crystal; system; functional; remark; result
clean m-HfO₂(001); "C atom (bonded to 3 H and Al; one of 2 alike) of intact adsorbed AlMe2Cl, adsorbate coverage of 0.95 per nm²"; PBEsol ΔSCF on r2SCAN+rVV10 geometries; "its lab check passed, but had no case like this; the surface is metastable, as it has a lower form; a bond of the surface opens"; C 1s binding energy (referenced to the vacuum level of the adsorbate-free surface, calibrated to one measured line) 288.46 eV
clean TiN(100); C atom (bonded to 2 H and O, and to Ti of the surface) of intact adsorbed HCHO, adsorbate coverage of 0.86 per nm²; PBEsol ΔSCF on r2SCAN+rVV10 geometries; its lab check passed, but had no case like this; C 1s binding energy (referenced to the Fermi level, calibrated to one measured line) 284.41 eV
hydroxylated monoclinic ZrO₂(1̄11) surface (4.5 bridging OH/nm²); "C atom (in C9H17N2O3Zr; bonded to H, 2 C and Zr; one of 5 alike) of the adsorbed product of the step O-Zr(C5H5)(NMe2)2* + O3 → O-Zr(C5H5)(NMe2)(NMeCH2-OOOH)* (earlier: ZrCp(NMe2)3 binds at O-H and loses NMe2 as HNMe2), adsorbate coverage of 0.75 per nm²"; PBEsol ΔSCF on r2SCAN+rVV10 geometries; "its lab check passed, but had no case like this; the product may have lower forms"; C 1s binding energy (referenced to the vacuum level of the adsorbate-free surface, calibrated to one measured line) 289.24 eV
bare α-Al₂O₃ (0001) substrate; C atom (bonded to 3 H and C) of intact adsorbed HNEtMe, adsorbate coverage of 0.73 per nm²; HSE06 ΔSCF on r2SCAN+rVV10 geometries; -; C 1s binding energy (referenced to the vacuum level of the adsorbate-free surface, calibrated to one measured line) 290.35 eV
SiO₂(101) (α-cristobalite, single SiOH: 4.9 nm⁻²); "C atom (in a molecule with no bond to the surface; bonded to 3 H and C) of intact adsorbed RuCpEt(CO)2, adsorbate coverage of 0.61 per nm²"; r2SCAN ΔSCF on r2SCAN+rVV10 geometries; its lab check passed, but had no case like this; C 1s binding energy (referenced to the vacuum level of the adsorbate-free surface, calibrated to one measured line) 290.35 eV
bare (101̄0) β-Si₃N₄; "C atom (in C2H5Zn; bonded to 2 H, C and Zn) of reacted ZnEt2 (split into C2H5Zn (on N) and C2H5 (on Si)), adsorbate coverage of 0.76 per nm²"; r2SCAN ΔSCF on r2SCAN+rVV10 geometries; "its lab check passed, but had no case like this; other products may be lower"; C 1s binding energy (referenced to the vacuum level of the adsorbate-free surface, calibrated to one measured line) 289.00 eV
hydroxylated anatase TiO₂(001) slab with 4.7 terminally bound OH per nm² of surface; "C atom (in C7H20NSi, which has no bond to the surface; bonded to 3 H and Si; C-Si 1.87 Å) of reacted SiMe3(NEt2) (turned into C7H20NSi (with H from the slab, with no bond to the surface)), adsorbate coverage of 0.78 per nm²"; r2SCAN ΔSCF on r2SCAN+rVV10 geometries; "its lab check passed, but had no case like this; the real surface's full reconstruction is left out; other products may be lower"; C 1s binding energy (referenced to the vacuum level of the adsorbate-free surface, calibrated to one measured line) 290.96 eV
clean hexagonal La₂O₃(0001); C atom (bonded to 2 H, C and S) of intact adsorbed EtSH, adsorbate coverage of 0.83 per nm²; PBEsol ΔSCF on r2SCAN+rVV10 geometries; "its lab check passed, but had no case like this; at best metastable, as a reacted form is lower; a little less sure, as it converged slowly"; C 1s binding energy (referenced to the vacuum level of the adsorbate-free surface, calibrated to one measured line) 290.59 eV
pristine surface of amorphous InGaZnO₄; "C atom (in C2H6N; bonded to 3 H and N; C-N 1.45 Å; one of 2 alike) of the adsorbed product of the step Hf(NMe2)3* → Hf(NMe2)2* + NMe2* (earlier: Hf(NMe2)4 dissociates at its bond to NMe2), adsorbate coverage of 0.86 per nm²"; HSE06 ΔSCF on r2SCAN+rVV10 geometries; "its lab check passed, but had no case like this; one small patch, and a learned potential made the glass; the product may have lower forms"; C 1s binding energy (referenced to the vacuum level of the adsorbate-free surface, calibrated to one measured line) 291.01 eV
clean AlN(101̄0); "C atom (in C6H16NSi; bonded to 3 H and C; C-C 1.54 Å; one of 3 alike) of reacted SiH3(NiPr2) (split into C6H16NSi (on Al and N) and H (on Al)), adsorbate coverage of 1.08 per nm²"; HSE06 ΔSCF on r2SCAN+rVV10 geometries; "its lab check passed, but had no case like this; other products may be lower"; C 1s binding energy (referenced to the vacuum level of the adsorbate-free surface, calibrated to one measured line) 290.36 eV
non-passivated (112̄0) surface of 4H-SiC; "surface C atom (bonded to 3 Si, and to C of the adsorbate; level with the adsorbate-free surface's top heavy atom) beside intact adsorbed acetylacetone (enol), adsorbate coverage of 0.93 per nm²"; PBEsol ΔSCF on r2SCAN+rVV10 geometries; at best metastable, as a reacted form is lower; "C 1s binding energy (referenced to the vacuum level of the adsorbate-free surface, calibrated to one measured line) 288.50 eV; XPS chemical shift of C 1s from the substrate component 0.40 eV"
GaN(101̄0) with one NH₂ on each surface Ga atom and one H on each surface N atom; "C atom (in C2H6Ga; bonded to 3 H and Ga; one of 2 alike) of the adsorbed product of the step N-H* + GaMe3 → N-GaMe2* + CH4, adsorbate coverage of 1.01 per nm²"; HSE06 ΔSCF on r2SCAN+rVV10 geometries; "its lab check passed, but had no case like this; the product may have lower forms"; C 1s binding energy (referenced to the vacuum level of the adsorbate-free surface, calibrated to one measured line) 288.01 eV